formula, symmetry, method, electron effective mass [m_0]
SrCaGe, P4/nmm, TASK, 0.45
Ba2MgP2, Cmc21, DFT-r2SCAN, 0.47